ωB97M-V//ωB97X-D3(BJ) predicts that the formation of the Al(OH)2⁺/H⁻ ion pair in electron collisions with free AlH(OH)2 molecules (remark: not checked against measurements; a structure keeps a stray imaginary mode) has a reaction threshold energy from thermochemistry at 0 K of 10.11 eV. hybrid DFT (HSE06) gives carbon substituting for oxygen (C_O) in β-Ga2O3 (No. 12) (4i lattice site, nearest-neighbour shell of 3 Ga atoms, mean separation 1.87 Å) a C–O nearest-neighbour bond length for charge +4 of 1.24 angstrom, a C displacement from the ideal lattice site, charge state +4 of 1.61 angstrom, a C–O nearest-neighbour bond length for charge +2 of 1.25 angstrom, a C displacement from the ideal lattice site, charge state +2 of 1.05 angstrom, a C–O nearest-neighbour bond length for charge 0 of 1.57 angstrom and a C displacement from the ideal lattice site, charge state 0 of 0.61 angstrom.